Simulation summary

Within rev-vdW-DF2, a single Y adatom on bare β-Mo2N(001) is found to have a closest N separation at the energetically most favourable adsorption site of 2.17 Å, a zad − z_top(clean) at the lowest-energy site of 1.90 Å, a Bader charge in the ground-state adsorption site of 1.08 e and a size of the adatom's Hirshfeld spin moment at its lowest-energy binding site of 0.00 μB.

a Zr adatom on bare GaN(10-10) was studied in r2SCAN+rVV10, where its d_min(adatom–N) at the saddle point of the lowest-energy hopping path equals 1.86 Å, its zTS − z_top(clean) for the lowest-barrier hop equals 1.69 Å, its Bader charge at the transition state of the lowest-barrier hop equals 1.22 e and its unsigned Hirshfeld spin moment of the adatom in the transition state for the easiest hop equals 1.24 μB.

Within rev-vdW-DF2, a single Ge adatom on θ-TaN(0001), with a full layer of NH in the places of the next N (remark: an idealized termination) is found to have a d_min(adatom–N) at the saddle point of the lowest-energy hopping path of 1.94 Å, a zTS − z_top(clean) for the lowest-barrier hop of 0.46 Å, a Bader charge at the transition state of the lowest-barrier hop of 0.96 e and an unsigned Hirshfeld spin moment of the adatom in the transition state for the easiest hop of 0.00 μB.